Calculated properties

When Cd2MgZnS2Se2 [Fmm2] (-0.8% uniaxial strain along [010]) is calculated with PBE, the longest distance from Se to its first shell of neighbours is 2.656 Å and the mean transverse strain is 0.273 %.
We ran r2SCAN+D3(BJ)-ATM on alpha-V2O5 [Pmmn] and found that its shear modulus (Hill average) is 38.57 GPa and its Young's modulus (Hill average) is 98.92 GPa.